First-principles data

crystal, system, method, remark, result
reaction Ti(C₆H₆)₂* → Ti(C₆H₆)* + C₆H₆* on Si-terminated C54-TiSi₂(111) precovered with 8.8 Si per nm², 1.82 nm² of surface per periodic cell, rev-vdW-DF2, this method missed its lab check on clean surfaces' barriers; the search may have missed a lower arrangement of the layer; DFT didn't follow the whole path, "forward barrier Ea,fwd, referenced to the adsorbed reactant 0.95 eV; Ea,app (from the gas-phase reactant) -1.06 eV"
reaction SiH3N(CH3)2* → N(CH3)2* + SiH3* on Si-terminated MnP-type RhSi(011) (axes b < a < c) precovered with 10.1 F per nm², 1.58 nm² of surface per periodic cell, r²SCAN+rVV10//rev-vdW-DF2, "the same calculation in rev-vdW-DF2 missed its lab check on clean surfaces' barriers; the surface itself rearranges; the layer rearranges into a lower form than its reference; it may split as it lands; the layer has a lower arrangement that the search missed; the barrier may be far too high, as the path may not begin at the reactant's lowest pose; counts from the reactant's rearranged layer; the top may be too high, as its layer is in a higher form than the reactant's; may include a further rebuilding of the surface; only an estimate, as no saddle converged; further bonds break past the saddle", "forward barrier Ea,fwd, referenced to the adsorbed reactant 0.23 eV"
CH₂N(CH₂)CH₂CH₂N* → CH₂N(CH)CH₂CH₂N* + H* on Co/Si-terminated CoSi₂(110), -, RPBE//rev-vdW-DF2, -, "forward barrier Ea,fwd, referenced to the adsorbed reactant 0.76 eV"
the reaction CO2* → CO* + O* on Ir(211) precovered with 9.1 O per nm², 1.09 nm² cell, optB88-vdW//rev-vdW-DF2, "the same calculation in rev-vdW-DF2 missed its lab check on clean surfaces' barriers; the layer has a lower arrangement that the search missed; the layer rearranges into a higher form than its reference, and a lower one may exist; the search may have missed a lower arrangement of the layer", "forward barrier Ea,fwd, referenced to the adsorbed reactant 1.30 eV; Ea,app (from the gas-phase reactant) 1.00 eV"
reaction RhCp(CO)2* → RhCp(CO)* + CO* on Rh(211) precovered with 7.9 NH per nm², 1.78 nm² of surface per periodic cell, rev-vdW-DF2, "this method missed its lab check on clean surfaces' barriers; an adsorbate's ring lies on the surface, and has nearly left its metal; the barrier may be too high, as the path starts above the reactants' lowest state", "forward barrier Ea,fwd, referenced to the adsorbed reactant 1.02 eV"
"CH₃NCH* splitting into CH₃N* and CH* on the (110) facet of D0₂₃-ZrAl₃, Al-terminated", -, rev-vdW-DF2, this method missed its lab check, "forward barrier Ea,fwd, referenced to the adsorbed reactant 0.86 eV"
reaction O2* → 2 O* on Si-terminated ZrSi2(021) (axes c < a < b), -, RPBE//rev-vdW-DF2, it probably has a faster way to split; the saddle is mainly another motion than the bond's breaking, "forward barrier Ea,fwd, referenced to the adsorbed reactant 0.09 eV; Ea,app (from the gas-phase reactant) -2.13 eV"
the reaction HCOOH* → HCO* + OH* on Mo(321) precovered with 2.7 CH2CHCH2 per nm², 1.11 nm² cell, RPBE//rev-vdW-DF2, -, "forward barrier Ea,fwd, referenced to the adsorbed reactant 0.32 eV; reverse activation energy relative to the separately adsorbed products 1.60 eV; TS energy shift, covered minus clean surface, gas-referenced 0.47 eV"
reaction Al(N(CH3)2)2(dmap)* → Al(N(CH3)2)2* + dmap* on Al/Cu-terminated η2-CuAl(001) (axes b < c < a), dmap: 1-dimethylamino-2-propoxide, r²SCAN+rVV10//rev-vdW-DF2, "the same calculation in rev-vdW-DF2 missed its lab check; the barrier may be too low, as DFT didn't follow the whole path", "forward barrier Ea,fwd, referenced to the adsorbed reactant 1.19 eV; Ea,app (from the gas-phase reactant) -2.54 eV"
the reaction SiH2I2* → SiH2I* + I* on Si-terminated NbSi2(10-12) precovered with 16.3 F per nm², 1.53 nm² cell, r²SCAN+rVV10//rev-vdW-DF2, "the same calculation in rev-vdW-DF2 missed its lab check on clean surfaces' barriers; the surface itself rearranges; it may split as it lands; the layer has a lower arrangement that the search missed; the layer rearranges into a higher form than its reference, and a lower one may exist; may include a further rebuilding of the surface; only an estimate, as no saddle converged", "forward barrier Ea,fwd, referenced to the adsorbed reactant 2.44 eV"
reaction Co(CH3CH(CH3)NCHCNCH(CH3)CH3)* → Co* + CH3CH(CH3)NCHCNCH(CH3)CH3* on Co/Si-terminated CoSi(100) precovered with 12.8 Si per nm², 1.56 nm² of surface per periodic cell, rev-vdW-DF2, "this method missed its lab check on clean surfaces' barriers; the surface itself rearranges; the path may rise further; only an estimate, as no saddle converged", "forward barrier Ea,fwd, referenced to the adsorbed reactant 1.09 eV"
reaction Si₂H₆* → 2 SiH₃* on Si-terminated tetragonal WSi₂(112) precovered with 12.9 O per nm², 1.24 nm² of surface per periodic cell, r²SCAN+rVV10//rev-vdW-DF2, "the same calculation in rev-vdW-DF2 missed its lab check on clean surfaces' barriers; the surface itself rearranges; may include a further rebuilding of the surface; only an estimate, as no saddle converged", "forward barrier Ea,fwd, referenced to the adsorbed reactant 3.16 eV; reverse activation energy relative to the separately adsorbed products 2.99 eV; Ea,app (from the gas-phase reactant) 2.50 eV"